crystal	space group	theory	result
CaLuAg2	Fm-3m	r2SCAN	formation enthalpy -0.25 eV/atom
Na5Sc3O6F2	R-3m	r2SCAN	magnetic moment per atom 0.00 μB per atom